Calculated properties

With DFT (r2SCAN), we obtain for a Zn atom (bonded to 4 O; 3.55 Å from the defect) at an O vacancy (charge +2; the missing O was bonded to 1 In and 2 Ga; nearest metals In at 2.3 Å, Ga at 2.5 Å, Zn at 2.9 Å, Ga at 3.1 Å and Ga at 3.5 Å) in a-InGaZnO4 at a low density of 5.53 g/cm³ (remark: such values missed their lab check; a learned potential made the glass) a quadrupole coupling C_Q of ⁶⁷Zn of -12.0 MHz and a field-gradient asymmetry η of 0.71.
With r2SCAN+rVV10//rev-vdW-DF2, we obtain for the reaction AlH3(N(CH3)3)* → AlH2(N(CH3)3)* + H* on Al/Ni-terminated NiAl(110) precovered with 4.3 CO per nm² (0.94 nm² cell) (remark: the same calculation in rev-vdW-DF2 missed its lab check on clean surfaces' barriers) an activation barrier from the adsorbed reactant of 0.02 eV, an energy of the transition state relative to the gas-phase reactant of -2.42 eV and an energy of the transition state less that on the clean surface, both relative to the gas of -0.17 eV.
With RPBE//r2SCAN+rVV10, we obtain for the reaction SiHCl3(g) → SiHCl2* + Cl* (dissociative adsorption; the two halves go to the two atoms of one dimer) at whichever two nearby dimer atoms give the lowest path (bare Si and bare Si) on biaxially strained (+3.0%) clean Si(001)-(2×1) (2.51 nm² cell) (remark: not checked against measurements) an adsorption energy before reaction (negative if bound) of 0.16 eV and a reaction energy (from the separated reactants to the product) of -1.60 eV.
Calculations on the gas-phase reaction BiH2(vinyl) → BiH3 + C2H2 with transition-state theory on ωB97M(2)//ωB97M-V (remark: not checked against measurements; a lower saddle may have been missed) yield a log10 of the high-pressure rate constant in s⁻¹ (200 °C) of -18.4, a log10 of the high-pressure rate constant in s⁻¹ (300 °C) of -12.7 and a log10 of the high-pressure rate constant in s⁻¹ (400 °C) of -8.7.
Calculations on the gas-phase dissociative ionization e⁻ + Hf(iPr)Cl3 → HfCl3 + iPr⁺ + 2 e⁻ with B2GP-PLYP-D3(BJ)//ωB97X-D3(BJ) (remark: not checked against measurements) yield a thermochemical threshold energy at 0 K of 10.41 eV.
Calculations on ScI(ads) → Sc(ads) + I(ads) on mixed Al/Sc-terminated Al3Sc(111) with r2SCAN+rVV10//rev-vdW-DF2 (remark: this method puts whole depositions too far uphill) yield a reaction energy (each species adsorbed separately) of 0.94 eV.
With transition-state theory on PBEsol with r2SCAN+rVV10's prefactor, we obtain for a single In atom adsorbed on Ru(0001) (remark: the same calculation in r2SCAN+rVV10 missed its lab check on barriers) a rate per path of hopping in the easiest direction (25 °C) of 6.3e+10 s⁻¹.
Calculations on the gas-phase reaction TaCl5 + NH3 → TaCl4(NH2) + HCl with CCSD(T)//PBE0-D3(BJ) (remark: not checked against measurements; the barrier from the reactants' complex may be much higher) yield an activation enthalpy at 298 K (one step, from separated reactants) of 24.0 kJ/mol.